Task: estimate the BLYP result for the (100) YTiSi surface in No. 129 (8.1 Å thick) (remark: doubtful).
Answer: work function 2.52 eV

Task: estimate the LDA result for the (110) surface of ScTaRu2 in Fm-3m (6.7 Å film).
Answer: work function 4.17 eV

Q: What does LDA give for the (10-10) surface of TiTaC2 in R-3m (3.6 Å film)?
A: The work function is 3.76 eV.

Q: What does GGA-PBEsol give for the (001) WMo₂Si₆ surface in No. 21 (13.2 Å thick)?
A: The work function is 4.28 eV.

Task: estimate the LDA result for the (112̄0) CuZn surface in No. 166 (3.9 Å thick).
Answer: work function 4.35 eV

Task: estimate the LDA result for the (101̄0) dhcp copper surface (4.5 Å thick).
Answer: work function 5.10 eV
Experiment gives Cu (Fm-3m) a work function of 4.7 eV (photoelectric).

Q: What does GGA-PBE give for the (0001) facet of Ru (ruthenium) (6.4 Å thick)?
A: The work function is 4.97 eV.
Experimentally, it has a work function of 5.52 eV (single crystal, (0001) face, photoemission).

Q: What does GGA-PBEsol give for the (100) rutile chromium dioxide surface (11.0 Å thick)?
A: The work function is 6.03 eV.

Q: What does BLYP give for the (100) GaAl₅ surface in No. 12 (12.1 Å thick)?
A: The work function is 3.77 eV.

Q: What does GGA-PBEsol give for an As-on-Te substitution (site 4 of 4) in a sheet of WMoTe₄ (doped with 6.25% arsenic)?
A: The work function is 4.36 eV.

Task: estimate the SCAN result for the (100) facet of NbAs (niobium arsenide) in No. 109 (3.4 Å thick).
Answer: work function 4.93 eV

Task: estimate the rVV10 result for an ultrathin sheet of ScNbSe₄ in No. 10 (2L).
Answer: work function 5.70 eV

Task: estimate the LDA result for the (112̄0) Ti₂TaW₃ surface in No. 156 (4.5 Å thick).
Answer: work function 4.36 eV

Task: estimate the GGA-PBE result for a (0001) film of CrSn2 (about 7 Å thick).
Answer: work function 4.05 eV

Task: estimate the MS2 result for the (100) OsRuAl₄ surface in No. 12 (16.7 Å thick).
Answer: work function 3.06 eV

Task: estimate the revPBE result for a (100)-oriented slab of W₃Ge₂Si₄ (~12 Å thick ({112} of the parent tetragonal lattice), outermost Si replaced by Ta).
Answer: work function 3.44 eV

Q: What does LDA give for the (010) surface of C54 TiGe2 in Fddd (10.8 Å film)?
A: The work function is 4.80 eV.

Q: What does GGA-PBEsol give for the (010) surface of HfTiN in Cmmm (7.5 Å film)?
A: The work function is 3.64 eV.

Task: estimate the GGA-PBE result for the (110) fluorite-type AuIn₂ surface (4.6 Å thick).
Answer: work function 4.07 eV

Task: estimate the LDA result for the (110) InSn surface in No. 123 (11.7 Å thick).
Answer: work function 4.09 eV

Q: What does LDA give for the (110) RuCoAl₂ surface in No. 123 (4.1 Å thick)?
A: The work function is 4.96 eV.

Task: estimate the GGA-PBEsol result for the (010) TiTaAl₄ surface in No. 38 (7.8 Å thick).
Answer: work function 4.40 eV

Q: What does GGA-PBE give for the (111) surface of LuGa3 in Pm-3m (7.3 Å film)?
A: The work function is 4.05 eV.

Q: What does GGA-PBEsol give for the (010) surface of Zr2GaBi in Amm2 (7.8 Å film)?
A: The work function is 3.92 eV.